CuAu-ordered Ga2PAs (P-4m2), N substituting for P, 25% N | GGA-PBEsol | unit-cell edge length a: 3.842 Å | unit-cell parameter c: 5.444 Å | average distance from the impurity site to the 4 nearest atoms: 2.098 Å | ΔV_atom/V_atom: -5.936 %
monoclinic Sn2S3Se (Cm) | PBE+D3(BJ) | unit-cell edge length a: 13.36 Å | b: 3.713 Å | unit-cell parameter c: 6.422 Å | mass per unit volume: 4.899 g/cm3 | mean nearest-neighbor separation: 2.606 Å | β (conventional cell): 118.6 deg
triclinic In2Ga3AlN6 (P1), Cd at the In position (site 1 of 2), substituted fraction x = 1/4 | GGA-PBEsol | unit-cell edge length a: 3.241 Å | b: 5.283 Å | unit-cell parameter c: 8.874 Å | average distance from the impurity site to the 4 nearest atoms: 2.194 Å | ΔV_atom/V_atom: 0.088 %
CuS2 (Pa-3) | GGA-PBEsol | unit-cell edge length a: 5.720 Å | mass per unit volume: 4.532 g/cm3 | mean nearest-neighbor separation: 2.164 Å | minimum atomic pair distance r_min: 2.037 Å [expt.: a = 5.79 Å (pyrite, synthesized under high pressure), density = 4.24 g/cm³ (pyrite type)]
rhombohedral Ge3Si11 (R3m) | GGA-PBEsol | unit-cell edge length a: 3.874 Å | unit-cell parameter c: 66.34 Å
rhombohedral Hf2CN (R-3m), B at the C position, substituted fraction x = 1/7 | GGA-PBEsol | unit-cell edge length a: 3.227 Å | unit-cell parameter c: 15.81 Å | average distance from the impurity site to the 6 nearest atoms: 2.295 Å | ΔV_atom/V_atom: 0.821 %
Tl2VCS (P-6m2) | GGA-PBEsol | unit-cell edge length a: 3.466 Å | unit-cell parameter c: 9.319 Å
hexagonal CdCaAsCl (P-6m2) | GGA-PBE | unit-cell edge length a: 4.720 Å | unit-cell parameter c: 6.095 Å | mass per unit volume: 3.711 g/cm3 | mean nearest-neighbor separation: 2.725 Å | average distance from As to its 5 nearest neighbors: 2.854 Å
orthorhombic magnesium germanium nitride, O at the N position (site 1 of 2), substituted fraction x = 1/16 | GGA-PBEsol | unit-cell edge length a: 5.553 Å | b: 6.633 Å | unit-cell parameter c: 5.195 Å | average distance from the impurity site to the 4 nearest atoms: 2.043 Å | ΔV_atom/V_atom: 1.411 %
trigonal CaAl2Si2 (P-3m1), Ga at the Si position, x_Ga = 16.7% | GGA-PBEsol | unit-cell edge length a: 4.130 Å | unit-cell parameter c: 7.085 Å | ΔV_atom/V_atom: 1.180 %
BC15, sheet, close pair | GGA-PBEsol | unit-cell edge length a: 9.944 Å | distance between the outermost atomic planes: 0.000 Å | minimum B–B separation: 1.576 Å
cubic STO (Pm-3m), Ga at the Ti position, substituted fraction x = 1/7 | r2SCAN meta-GGA | unit-cell edge length a: 3.914 Å | average distance from the impurity site to the 6 nearest atoms: 1.975 Å | ΔV_atom/V_atom: 0.062 %
trigonal NbMoCN (P3m1), P at the C position, substituted fraction x = 1/9 | GGA-PBEsol | unit-cell edge length a: 2.924 Å | unit-cell parameter c: 5.790 Å | average distance from the impurity site to the 6 nearest atoms: 2.347 Å | ΔV_atom/V_atom: 2.237 %
cubic FeSiAs (F-43m) | GGA-PBEsol | unit-cell edge length a: 5.507 Å
W2GeSi3 (Fdd2) | DFT-LDA | unit-cell edge length a: 6.434 Å | b: 6.439 Å | unit-cell parameter c: 15.75 Å
GeFe2O4 (I41/amd), Sb substituting for Ge, 1 in 4 | DFT-LDA | unit-cell edge length a: 5.896 Å | unit-cell parameter c: 8.374 Å | average distance from the impurity site to the 4 nearest atoms: 2.028 Å | ΔV_atom/V_atom: 3.310 %